Computed values

Nb [Im$\bar{3}$m], random distribution of interstitial nitrogen, c = 6.0/100 per lattice site; DFT (PBEsol); typical N–N NN distance 4.05 Å; typical interatomic distance from nitrogen to the closest niobium atom 2.02 Å; typical Nb–Nb NN distance 2.77 Å